First-principles data

FeCo4Ni (space group P3m1), (11-20) surface, 4.9 Å film by r²SCAN => shortest nearest-neighbor distance 2.350 Å
monoclinic La₂PdNiCu (space group P2₁/m, monoclinic) by r²SCAN => shortest nearest-neighbor distance 2.524 Å